Calculated properties

- α-cristobalite SiO2(101) surface with 4.9 single silanol groups per nm², band of the Si-O stretch of OH bonded to Si (mixed with the motion of the slab's own bonds; bend of OH bonded to Si; the higher in wavenumber of 2 such; 5 modes per cell) at the reacting site after the step O-H* + HfCp2Cl2 → O-Hf(C5H5)2Cl* + HCl, 1.6 nm² cell: r2SCAN+rVV10 (remark: not checked against measurements; the product may have lower forms) infrared intensity (per cell, field normal to the surface) 150 km/mol
- the aqueous cleavage of the Si-N bond of Si(NH2)F2-N(SiH3)2 (a cluster model of silicon nitride) by HO2⁻ (keeping its O-O bond), 3 further explicit waters, etchant at 1 mol/L, associative path: PBE0-D3(BJ)/SMD//B3LYP-D4 (remark: this method missed its lab check) Gibbs energy of the reactant complex relative to the separated reactants (25 °C) 23.7 kJ/mol, Gibbs energy of the first intermediate relative to the separated reactants (adduct, 25 °C) -26.2 kJ/mol, Gibbs energy of the second transition state relative to the separated reactants (2 H transfers, 25 °C) -3.6 kJ/mol, Gibbs energy of the second intermediate relative to the separated reactants (adduct, 25 °C) -7.8 kJ/mol, Gibbs energy of the third intermediate relative to the separated reactants (adduct, 25 °C) 4.5 kJ/mol, Gibbs energy of the fourth intermediate relative to the separated reactants (adduct, 25 °C) -49.4 kJ/mol
- Si2H6 adsorbed on the F-precovered (14.5 nm⁻²), Si-terminated (112) surface of tetragonal MoSi2, 1.24 nm² cell: rev-vdW-DF2 (remark: the surface itself rearranges; the layer rearranges into a lower form than its reference; may include a further rebuilding of the surface) longest Si-H bond length within the adsorbate 1.53 Å, Si-Si bond length within the adsorbate 2.35 Å
- CoSi (space group P213), isolated [100] nanowire with a diameter of 0.78 nm, made, 20 atoms per repeat, as Co10Si10: PBEsol on rescaled r2SCAN geometries (remark: functionals differ widely on its moments) lowest atomic magnetic moment (negative if opposed to the largest) -0.33 μB, net sum of the atomic magnetic moments (per 20-atom cell) 0.07 μB
- initially bare Si(111), with adatoms and rest atoms (2×2), after adsorbing 5.2 Cl per nm², reaction Cl(g) → Cl(surface), 1.53 nm² cell: HSE06//r2SCAN+rVV10 (remark: r2SCAN+rVV10 missed its lab check on metals; a rebuilt layer, which a real surface needn't reach) mean reaction energy (from zero up to this coverage) -3.89 eV
- In-Zn-O in the amorphous phase (In:Zn at. ratio 1:2), O atom (neighbours Zn at 1.91 Å (which has 4 O), In at 2.09 Å (6 O), In at 2.10 Å (6 O)), defect-free, quenched sample 5, 1 eV broadening, energy scale calibrated to ZnO's measured peak: LAK with a full core hole on r2SCAN geometries (remark: such values missed their lab check; a learned potential made the glass) onset of the O K-edge absorption (where the cross-section reaches 0.25 Mb) 531.43 eV, centroid of the O K-edge absorption (over 528 to 548 eV) 538.14 eV, peak energy of the O K-edge absorption (1st of 2 peaks) 533.1 eV, peak energy of the O K-edge absorption (2nd of 2 peaks) 536.2 eV
- Si–N bond cleavage by F⁻ in the silicon nitride cluster model SiF3-NHSiH3 in aqueous solution, 4 further explicit waters, etchant at 1 mol/L, an alternative to the lowest path found, associative path: PBE0-D3(BJ)/SMD//B3LYP-D4 (remark: this method missed its lab check; ωB97M-V's Si-N barriers are far below those from measured etch rates) Gibbs energy barrier at 25 °C (largest rise from the reactants or any minimum reached first) 43.4 kJ/mol
- MoN (space group Pnma), O interstitial (O_i), most stable site, O takes a site of N and pushes that atom out, O next to 6 Mo and 4 N, host N displaced off the lattice sites, O taken from O2 gas: RPBE on rescaled r2SCAN geometries (remark: not checked against measurements; the defect's cell may have distorted, which slightly raises its energy; the lowest interstitial has a host atom off its site, which may take a high barrier to reach; in the undisturbed crystal it would dissolve less, bind to vacancies much more strongly and perhaps move faster) solution energy (without zero-point energy) 1.34 eV, solution energy (with zero-point energy from r2SCAN) 1.36 eV
- SiCl3OH* → SiCl2OH* + Cl* on O-precovered, Si-terminated Mo3Si(110) (11.8 O/nm²), 1.35 nm² cell: rev-vdW-DF2 (remark: this method missed its lab check on clean surfaces' barriers; the layer has a lower arrangement that the search missed; the surface itself rearranges) energy of the transition state relative to the gas-phase reactant 0.32 eV
- thermal ALD of Pt on Pt(111) from Pt(acac)2, then O2, then CH3OH, doses: 10 Pa for 2 s then 100 Pa for 10 s then 100 Pa for 10 s, with 5 s purges, acac: acetylacetonate: a mean-field microkinetic model on r2SCAN+rVV10//rev-vdW-DF2 (worse than guessing on published processes) (remark: this model missed its lab check; depends on steps whose barriers are unknown; the model has no sink for the precursor's carbon, so any that stays limits growth; self-limited growth) net Pt growth per cycle (400 °C) 1.5 atoms/nm²
- bare (0001)-oriented Ru, band of the symmetric N-C stretch of CH3 bonded to N (one mode per cell) at the reacting site before the step NMe2* + H* → HNMe2 (earlier: HNMe2 dissociates at a bond to H), 1.0 nm² cell: rev-vdW-DF2 mean length of the stretching bonds 1.468 Å
- gaseous PCl2(NCO), name: dichloro(isocyanato)phosphine: binary-encounter-Bethe (BEB) theory on G0W0 levels//ωB97X-D3(BJ) (remark: this method missed its lab check) peak total electron-impact ionization cross section 14.2 Å²